DFT results

* SbO2 [C2/m]: r2SCAN+D3(BJ) ΔH$_{f}$ -0.95 eV per atom; vs measured: Sb2O4 (cervantite, Pna21): formation enthalpy = -907.5 kJ/mol (298.15 K)
* TiGeO$_{4}$ [Pmn2$_{1}$, No. 31]: r2SCAN+D3(BJ) (remark: doubtful: it includes the strain energy of another functional's geometry) ΔH$_{f}$ -2.60 eV per atom
* Mn$_{2}$AlPd$_{9}$ [P$\bar{3}$m1, No. 164]: PBEsol ΔH$_{f}$ -0.33 eV per atom
* KNaCu2Br4 [I222]: vdW-DF3-opt2 ΔH$_{f}$ -1.12 eV per atom